formula  symmetry  method  result
C₁₈H₁₆N₄O₂  P1̄, No. 2  DD-RSH-CAM  calculated energy gap 3.66 eV
CSi₄  I4̄m2, No. 119  GFN1-xTB (tight binding)  V/N 17.1 Å³ per atom